Q: What does HSE06 hybrid DFT give for Ba(N3)Cl (space group P21/m)?
A: The optical permittivity ε_opt is 2.99, the min. optical phonon freq. (Γ point) is 61 cm⁻¹ and the frequency of the highest optical mode at the Γ point (LO–TO splitting included) is 2261 cm⁻¹.

Q: What does vdW-DF3-opt2 give for Cl2O (space group I41/amd)?
A: The total magnetic moment per atom is 0.00 μB per atom.

Q: What does r2SCAN+rVV10 give for NaAuTe (space group Cmme)?
A: The min. optical phonon freq. (Γ point) is 37 cm⁻¹ and the frequency of the highest optical mode at the Γ point (LO–TO splitting included) is 214 cm⁻¹.

Q: What does r2SCAN meta-GGA give for Ac3Ir (space group R-3m)?
A: The E_f is -0.42 eV per atom.

Q: What does evGW0 give for LiGaO2 (space group I-42d)?
A: The computed energy gap is 6.50 eV.
In the lab, LiGaO2 (orthorhombic, Pna21) shows a band gap of 5.6 eV.

Task: estimate the DD-r2SCANH with spin-orbit coupling result for Na2ThF6 (space group P321).
Answer: computed energy gap 12.26 eV

Q: What does r2SCAN meta-GGA give for Li2MgSiPo4 (space group I-4)?
A: The total magnetic moment per atom is 0.00 μB per atom.

Q: What does r2SCAN+rVV10 give for Cs3AuI2 (space group I4/mmm)?
A: The cell volume per atom is 53.3 Å³ per atom.